First-principles data

monoclinic HfO2 in P21/c, Ba on Hf's site next to interstitial Li, charge 0, spin 1/2, about C1 symmetry, nucleus: Hf with 7 O at 2.02 to 2.22 Å, 2.17 Å from the atom with the most spin by DD-PBE0 on HSE06 geometries (remark: this charge is never the stable one) -> net spin on the atom (in its Voronoi cell) -0.005 electrons
3C-SiC in F-43m, Co on Si's site, 3C polytype, charge -1, spin 2, about D2d symmetry, nucleus: Co with 4 C at 1.99 Å, part of the defect and with the most spin by PBEsol on HSE06 geometries (remark: not a gapped ground state in this method) -> net spin on the atom (in its Voronoi cell) 2.282 electrons
cubic diamond (C), Nb_C center, charge 0, spin 1/2, about D2d symmetry, nucleus: Nb with 12 C at 1.89 to 2.59 Å, part of the defect and with the most spin by PBEsol on HSE06 geometries -> net spin on the atom (in its Voronoi cell) 0.619 electrons
ordered Hf0.5Zr0.5O2 in Pc, Al_Zr-Si_Hf complex, polar orthorhombic phase, Hf and Zr in alternate (001) planes, charge 0, spin 1/2, about C1 symmetry, nucleus: Hf with 7 O at 2.09 to 2.25 Å, 3.66 Å from the atom with the most spin by PBEsol on HSE06 geometries (remark: a lower, rearranged state exists) -> net spin on the atom (in its Voronoi cell) -0.001 electrons
monoclinic ZrO2 in P21/c, Si on Zr's site next to interstitial H, charge 0, spin 1/2, about C1 symmetry, nucleus: Si with 3 O at 1.63 to 1.66 Å and 1 Zr at 2.87 Å, part of the defect and with the most spin by DD-PBE0 on HSE06 geometries (remark: this charge is never the stable one) -> net spin on the atom (in its Voronoi cell) 0.387 electrons
HfSiO4 in I41/amd, Ti on Hf's site next to a vacancy of O, charge -1, spin 1/2, about Cs symmetry, nucleus: Ti with 7 O at 2.11 to 2.27 Å, part of the defect and with the most spin by hybrid DFT (HSE06) -> net spin on the atom (in its Voronoi cell) 0.951 electrons, net s spin on the atom (in its PAW sphere) 0.005 electrons, net p spin on the atom (in its PAW sphere) 0.006 electrons, net d spin on the atom (in its PAW sphere) 0.905 electrons
diamond cubic Si, Bi_Si-Si_i complex, charge 0, spin 1/2, about Cs symmetry, nucleus: Si with 4 Si at 2.29 to 2.36 Å, 3.69 Å from the atom with the most spin, mean of 2 alike by r²SCAN on HSE06 geometries -> net spin on the atom (in its Voronoi cell) 0.018 electrons